{"formula": "Ge3CO8", "sg": "Cmmm", "xc": "revPBE+D3(BJ)", "CBM effective mass [m_e]": 0.24}